clean C54-TiSi₂(001) surface, reaction [C4H10O3P]H* + Hf(NMe2)4 → [C4H10O3P]Hf(NMe2)3* + HNMe2 (Hf(NMe2)4 = tetrakis(dimethylamido)hafnium) at a full inhibitor layer of butylphosphonic acid (bound by BuPO3H2 → PC4H10O3* + H*; 3.8 per nm²), 1.57 nm² supercell
functional: rev-vdW-DF2//r2SCAN+rVV10
remark: not checked against measurements; other bonds change too; the slab has a lower form
reaction energy (from the separated reactants to the adsorbed products): -0.94 eV
reaction energy (from the separated reactants to the separated products): -0.13 eV

freestanding (111)-oriented monoclinic Hf₀.₅Zr₀.₅O₂ (P21/c) thin film with a thickness of 5 cation layers, alternating Hf/Zr atomic layers, clean surfaces
functional: r2SCAN+rVV10
remark: not checked against measurements
mean cation Bader charge in cation layer 1 (counted from the surface, mean of both faces): 2.62 e
mean cation Bader charge in cation layer 2 (counted from the surface, mean of both faces): 2.67 e
mean cation Bader charge in cation layer 3 (counted from the surface, mean of both faces): 2.66 e

reaction SiH2OCH3* → SiHOCH3* + H* on Si-terminated ZrSi2(021) (axes c < a < b)
functional: harmonic transition-state theory on RPBE//rev-vdW-DF2
log10 of the forward rate constant in s⁻¹ (200 °C): 6.6
log10 of the forward rate constant in s⁻¹ (300 °C): 7.6
log10 of the forward rate constant in s⁻¹ (400 °C): 8.3
log10 of the backward rate constant in s⁻¹ (300 °C, per site at unit coverages): 7.9

wurtzite ZnO (P63mc), Co on Zn's site, charge +1, spin 2, about Cs symmetry, nucleus: O with 4 Zn at 1.96 to 2.00 Å, 3.2 Å from the atom with the most spin
functional: DD-PBE0 on HSE06 geometries
isotropic ¹⁷O hyperfine coupling a: 0.68 MHz
axial ¹⁷O hyperfine coupling b (A∥ = a + 2b): -0.22 MHz
quadrupole coupling eQVzz/h of ¹⁷O: 0.23 MHz
net spin on the atom (in its Voronoi cell): -0.001 electrons

antipolar Pbca phase of HfO₂ with Sr substituted on 3.12% of the cation sites and 1.56% of the O sites vacant for charge compensation, in-plane lattice fixed to the polar phase's (111) plane at +3% biaxial strain, most stable orientation of this phase, one Hf₃₁SrO₆₃ special quasirandom structure
functional: DFT-LDA
remark: not checked against measurements
energy relative to the polar Pca21 film: -2.9 meV per formula unit

N_Al defect 4.9 Å beneath the Al/Sc-terminated (111) surface of Al₃Sc, N moves off-site on relaxation
functional: r2SCAN+rVV10 on rescaled rev-vdW-DF2 geometries
remark: the same calculation in rev-vdW-DF2 missed its lab check on pure metals
substitution energy (N taken from gaseous NH3 minus 3/2 H2, Al returned to solid Al): 1.01 eV

amorphous 1:2:1 indium-gallium-zinc oxide, O vacancy holding one H (charge 0; as H on metal; the missing O was bonded to 2 In, 1 Ga and 1 Zn; nearest metals In at 1.7 Å, Zn at 1.9 Å, Ga at 2.5 Å, In at 2.7 Å and Zn at 3.9 Å)
functional: LAK on r2SCAN geometries
remark: not checked against measurements; a learned potential made the glass; this form is never the stable one in HSE06
standard deviation of the whole ESR pattern from In, Ga and H hyperfine splittings: 297.5 mT
standard deviation of the whole ESR pattern from In, Ga and H hyperfine splittings (without the nucleus that adds most): 21.7 mT
participation ratio of the spin (as a share of a cell of about 170 atoms): 0.054

wurtzite-structure GaN with 50% of its cation sites occupied by Gd, zero external stress, random alloy modelled by one Ga₂₄Gd₂₄N₄₈ SQS
functional: DFT (PBEsol)
remark: the same calculation in r2SCAN+rVV10 missed its lab check
optical permittivity perpendicular to c: 6.99
optical permittivity along c: 7.15

Ca5Au4 (P21/c), r2SCAN structure, axes c < a < b
functional: r2SCAN + Boltzmann transport with a constant mean free path
remark: this method missed its lab check; the bands' parts of the mean Hall coefficient nearly cancel, so unequal scattering could change even its sign
apparent carrier density from the size of the mean Hall coefficient at 295 K: 2.80 ×10²² cm⁻³
Hall mobility at 295 K per nm of mean free path: 0.863 cm²/(V s)

free-standing wz-AlN(0001) (bulk space group P6_3mc, thickness of 3 cation layers), 2×2 lateral cell of 33 Å², positive face decorated with OH⁻ and negative face with H⁺, 3 per face per cell
functional: r2SCAN+rVV10
remark: not checked against measurements
mean cation Bader charge in cation layer 1 (counted from the polarization's positive face): 2.44 e
mean cation Bader charge in cation layer 2 (counted from the polarization's positive face): 2.42 e
mean cation Bader charge in cation layer 3 (counted from the polarization's positive face): 2.41 e

diamond cubic Si, Cᵢ–As_{Si}, charge-state-specific ground-state geometry
functional: HSE06 hybrid DFT
change in formation energy at a hydrostatic volume change of -1.5% (charge 0): 78 meV
change in formation energy at a hydrostatic volume change of +1.5% (charge 0): -78 meV
change in formation energy at -2% biaxial strain in the (001) plane in the most favourable orientation (charge 0): -234 meV
change in formation energy at +2% biaxial strain in the (001) plane in the most favourable orientation (charge 0): -317 meV
change in formation energy at -1% strain under uniaxial stress along [110] in the most favourable orientation (charge 0): -94 meV
change in formation energy at +1% strain under uniaxial stress along [110] in the most favourable orientation (charge 0): -94 meV

ferroelectric TaLiO₃ (R3c, #161), La_{Li} center
functional: DD-RSH-CAM
remark: less sure for a partly filled d or f shell
transition level above valence band (+2/+1): 5.88 eV
transition level below conduction band (+2/+1): 0.74 eV

free-standing (001) slab of polar orthorhombic (Pca21) Hf₀.₅Zr₀.₅O₂ with 6 cation layers, polar axis c, Hf and Zr in alternate planes, 1×2 cell, with 2 × (OH⁻ added on the positive face and H⁺ added on the negative face), doped with 2 La for Hf and 1 O vacancy per 53 Å² cell, dopants in the outermost cation layer at the polarization's negative face
functional: r2SCAN+rVV10
remark: not checked against measurements
solution energy (taking up hexagonal La2O3 and giving off monoclinic HfO2): -0.751 eV per La

rutile SnO₂, Hᵢ–N_{O}, charge +1, spin 1/2, about Cs symmetry, nucleus: H with 1 O at 0.98 Å, part of the defect, 3.05 Å from the atom with the most spin
functional: r2SCAN on HSE06 geometries
remark: a lower, rearranged state exists
isotropic ¹H hyperfine coupling a: 0.71 MHz
axial ¹H hyperfine coupling b (A∥ = a + 2b): 2.43 MHz
net spin on the atom (in its Voronoi cell): 0.000 electrons

the reaction cyclo[C(CH3)(O)CHCHCHCH]* → CH3C(O)CHCHCHCH* on Rh(211)
functional: harmonic transition-state theory on rev-vdW-DF2
remark: this method missed its lab check on barriers
log10 of the forward rate constant in s⁻¹ (200 °C): 5.2
log10 of the forward rate constant in s⁻¹ (300 °C): 6.6
log10 of the forward rate constant in s⁻¹ (400 °C): 7.6
log10 of the backward rate constant in s⁻¹ (300 °C): 2.5

Al- and V-codoped o-HfO₂ (Pca2₁), Al at 3.12% and V at 3.12% of the cation sublattice, zero external stress, random alloy modelled by one Hf₃₀AlVO₆₄ SQS
functional: DFT-LDA
mean static permittivity (at fixed strain): 24.4
static permittivity along the long axis a (at fixed strain): 22.6
static permittivity along b (at fixed strain): 25.8
static permittivity along the polar axis c (at fixed strain): 24.7

F at the Σ3 (112)[1-10] symmetric tilt grain boundary in fcc Al, most stable site, one solute atom per 0.78 nm²
functional: r2SCAN meta-GGA
shortest F-Al distance from the solute: 1.85 Å
Bader charge of the F solute: -1.02 e
Voronoi volume of the F solute: 16.4 Å³

gas-phase reaction SiCl3(NHMe) → SiHCl3 + HN=CH2
functional: ωB97M(2)//PBE0-D3(BJ)
remark: not checked against measurements
activation enthalpy at 298 K (one step): 339.6 kJ/mol

clean (0001) surface of cobalt, Si atom (in C2H6Si; bonded to 2 C, and to 2 Co of the surface) of the adsorbed product of the step SiMe3* → SiMe2* + Me* (earlier: SiMe3(NMe2) dissociates at its bond to NMe2), surface coverage 1.19 nm⁻²
functional: RPBE ΔSCF on r2SCAN+rVV10 geometries
remark: its lab check passed, but had no case like this; the product may have lower forms
core-level Si 2p3/2 binding energy (from the Fermi level, calibrated to one measured line): 99.18 eV

gas-phase reaction HfCl3(NEt2) → HfHCl3 + EtN=CHMe
functional: ωB97M(2)//PBE0-D3(BJ)
remark: not checked against measurements
reaction enthalpy at 298 K: 217.7 kJ/mol

interstitial B at the (211) twin boundary in θ-CuAl2, most stable interstitial site, solute coverage of 1 atom per 0.74 nm²
functional: r2SCAN meta-GGA
remark: not checked against measurements
segregation energy from an interstitial site in bulk CuAl2 (negative if bound): -0.62 eV

OH-terminated α-cristobalite SiO₂(101) bearing 4.9 single Si–OH groups per square nanometer, O atom (in ClH2HfO2; bonded to H and Hf; one of 2 alike) of the adsorbed product of the step O-HfCl2(OH)* + H2O → O-HfCl(OH)2* + HCl (earlier: HfCl4 binds at O-H and loses Cl as HCl, then H2O replaces the grafted group's Cl with OH, releasing HCl), surface coverage 0.61 nm⁻²
functional: PBEsol ΔSCF on r2SCAN+rVV10 geometries
remark: its lab check passed, but had no case like this; the product may have lower forms
core-level O 1s binding energy (from the vacuum level of the adsorbate-free surface, calibrated to one measured line): 537.97 eV
core-level O 1s binding-energy shift (relative to the substrate's own line): 0.03 eV

gaseous PtF, name: platinum monofluoride
functional: ωB97M-V//ωB97X-D3(BJ)
Pt 6s share of the extra electron's orbital in the relaxed anion: 58 %
Pt 5d share of the extra electron's orbital in the relaxed anion: 39 %
root-mean-square radius of the extra electron's orbital in the relaxed anion: 1.6 Å

cleavage of boron from surface-bound BBB, with B2 and B both staying adsorbed, on TaSi₂(10-12) terminated by silicon
functional: rev-vdW-DF2
remark: not checked against measurements; the surface itself rearranges
reaction energy (each species adsorbed separately): -0.09 eV